First-principles data

NaSc2ZrO2N2 in R-3m by r²SCAN+rVV10 => compression modulus 158 GPa
HfAs2Se2 in R-3m by r²SCAN+rVV10 => compression modulus 31 GPa
Mg5InAs in P4/mmm by r²SCAN+rVV10 => compression modulus 46 GPa
Ge4S5 in I4/m by r²SCAN+rVV10 => compression modulus 60 GPa
CuZn in P2_13 by r2SCAN => compression modulus 125 GPa; vs observed: CuZn (Pm-3m): bulk modulus = 116.2 GPa (298 K, adiabatic)
NaDy2NbO6 in P2_1/c by r²SCAN+rVV10 => compression modulus 118 GPa
Cd2Ge2As3P in C2 by r²SCAN+rVV10 => compression modulus 67 GPa
AgScV2Te4 in P2_1/m by r2SCAN => compression modulus 45 GPa
CaZn in Pm-3m by PBEsol => compression modulus 37 GPa
Ag2CuF8 in P2_1/c by r2SCAN => compression modulus 28 GPa
Pd2CuSn in P4/mmm by r2SCAN => compression modulus 157 GPa
CsInO2 in Pnma by r2SCAN => compression modulus 47 GPa
MoO3 (molybdic oxide) in R3c by r²SCAN+rVV10 => compression modulus 42 GPa
ZnSeS2 in Ama2 by r2SCAN => compression modulus 41 GPa
Y2Tc3Si in P6_3/mmc by r²SCAN+rVV10 => compression modulus 164 GPa
Cu3MoO6 in Ia-3 by r²SCAN+U => compression modulus 179 GPa
Y2Cu2Ge3 in Cmcm by r2SCAN => compression modulus 102 GPa
ThGe in Cmcm by r2SCAN => compression modulus 84 GPa
CaAg2GeTe4 in I-42m by r2SCAN => compression modulus 35 GPa
Y5ZrN4F4 in R-3m by r²SCAN+D4 => compression modulus 122 GPa
RbKTe2 in P-62m by r²SCAN+rVV10 => compression modulus 15 GPa
RaHfSe3 in Pnma by r²SCAN+rVV10 => compression modulus 39 GPa
Sc8O7 in P-3m1 by r2SCAN => compression modulus 165 GPa
KAgTe in P6_3/mmc by r²SCAN+rVV10 => compression modulus 29 GPa